Computed values

Mn$_{4}$MoTi in #216, Cd$_{\mathrm{Mn}}$, site fraction 1/16 by r2SCAN+rVV10 -> electronic DOS in a window of about ±0.4 eV centered on the Fermi energy 1.256 states/eV per atom
MoPtNi4 in F-43m, Co substituting for Ni, 1 in 16 by r2SCAN+rVV10 -> electronic DOS in a window of about ±0.4 eV centered on the Fermi energy 0.929 states/eV per atom
ReAl12 in Im-3 by WC -> electronic DOS in a window of about ±0.4 eV centered on the Fermi energy 0.248 states/eV per atom
La3FeAl3Si2 in P31m, Ge substituting for Si, 1 in 6 by LDA -> electronic DOS in a window of about ±0.4 eV centered on the Fermi energy 0.565 states/eV per atom